HSE06@PBE predicts that an ultrathin sheet of Bi2Te2Se in R3m (2L) (remark: doubtful) has an IP of 5.77 eV.